Calculated properties

Compound  Space group  Theory  Result
RbSb₂Cl₇  P1̄  r²SCAN+rVV10  effective mass m_n* for electrons 24° away from [11̄1̄] 0.79 m0; effective mass m_n* for electrons 9° away from [110] 1.5 m0; effective mass m_n* for electrons 7° away from [11̄1] 4.0 m0
C5H4CuN3O  Pnma  r²SCAN+rVV10  effective mass of electrons along the crystallographic c axis 3.0 m0; electron effective mass along a 7.1 m0; conduction-band effective mass along b 23 m0
C20H14N2  P-1  r²SCAN+rVV10  effective mass m_n* for electrons 14° away from [110] 2.8 m0; effective mass m_n* for electrons 16° away from [101̄] 12 m0; effective mass m_n* for electrons 20° away from [11̄1] 22 m0
W₃Ce₂O₁₂  C2/c  r²SCAN+U  effective mass of electrons at an angle of 6° to the crystallographic c axis 2.2 m0; conduction-band effective mass along b 2.8 m0; effective mass of conduction electrons along a direction inclined 6° to the reciprocal lattice vector a* 4.1 m0
NbLaSr₂O₆  C2/m  r2SCAN meta-GGA  conduction-band effective mass along b 0.63 m0; effective mass of electrons along the crystallographic c axis 0.85 m0; effective mass of electrons normal to the (100) plane 13 m0
Na2Ru3O8  C2/m  r2SCAN meta-GGA  effective mass of electrons along the crystallographic c axis 3.1 m0; conduction-band effective mass along b 21 m0
TaLaON₂  Pmc2₁  r2SCAN meta-GGA  electron effective mass along a 0.38 m0; conduction-band effective mass along b 0.79 m0; effective mass of electrons along the crystallographic c axis 0.94 m0
VZnSiO₅  P1̄  r²SCAN+U  effective mass of electrons along the crystallographic c axis 1.1 m0; effective mass of conduction electrons along a direction inclined 6° to the reciprocal lattice vector a* 9.5 m0; electron effective mass at 16° from the b axis 30 m0
TiV₃Sb₂P₆O₂₄  P1  r²SCAN+U  effective mass of electrons at an angle of 13° to the crystallographic c axis 16 m0; effective mass of conduction electrons along a direction inclined 4° to the reciprocal lattice vector a* 30 m0
InNiTlBr₆  P312  r²SCAN+U+rVV10  effective mass of conduction electrons within the a–b plane 6.2 m0; effective mass of electrons along the crystallographic c axis 5.0 m0
RuHBrCl₆  C2  r²SCAN+rVV10  electron effective mass perpendicular to the ab plane 3.7 m0; conduction-band effective mass along b 36 m0
C₂₈H₃₈Cl₂Cu₂N₂P₂PtS₂  P1̄  r²SCAN+rVV10  electron m* at 3° relative to the a axis 1.4 m0; effective mass of electrons (3° from the normal to the a–c plane) 3.3 m0; effective mass of electrons at an angle of 5° to the crystallographic c axis 22 m0